Calculated properties

rev-vdW-DF2 with spin-orbit coupling gives a 5-layer stack of MoS2 in AbA BcB CaC AcA CbC stacking (stacking written from the bottom layer up, anion sites capitalized) (remark: not checked against measurements) a valence band maximum relative to the vacuum above (at Γ) of -5.606 eV, a share of the valence band maximum on layer 1 from the bottom of 2 %, a share of the valence band maximum on layer 2 from the bottom of 15 %, a share of the valence band maximum on layer 3 from the bottom of 35 %, a share of the valence band maximum on layer 4 from the bottom of 36 % and a share of the valence band maximum on layer 5 from the bottom of 12 %.
LDA predicts that AbA-BcB-AbA-BcB-AbA-stacked 5-layer WS2 (stacking written from the bottom layer up, anion sites capitalized) (remark: not checked against measurements) has a valence band maximum relative to the vacuum above of -5.231 eV and a conduction band minimum relative to the vacuum above of -4.267 eV.
HSE06 on r²SCAN+rVV10 geometries gives 3R-type bilayer BN with stacking sequence Ab-Bc (in-plane lattice strained +4% along both axes, site letters run upward, cations lowercase and anions uppercase) (remark: not checked against measurements) a valence band maximum relative to the vacuum above (at K) of -6.633 eV, a share of the valence band maximum on layer 1 from the bottom of 100 %, a share of the valence band maximum on layer 2 from the bottom of 0.00 %, a conduction band minimum relative to the vacuum above (at M) of -1.063 eV, a share of the conduction band minimum on layer 1 from the bottom of 37 % and a share of the conduction band minimum on layer 2 from the bottom of 63 %.
optB86b-vdW predicts that 3L WSe2 (AbA/BcB/AbA) (stacking written from the bottom layer up, anion sites capitalized) (remark: not checked against measurements) has a valence band maximum relative to the vacuum above of -5.067 eV and a conduction band minimum relative to the vacuum above of -3.870 eV.